Computed values

Crystal  Symmetry  Method  Result
monoclinic Cs8S11  Pm  r²SCAN+rVV10  magnetization M 0.00 μB/atom
tetragonal CaWO4  I4_1/a  G0W0 with the Bethe-Salpeter equation (from r²SCAN)  calculated optical band gap (G0W0-BSE) 5.05 eV; lowest G₀W₀-BSE excitation energy at Q = 0 5.05 eV; calculated binding energy of the exciton associated with the optical gap 1.49 eV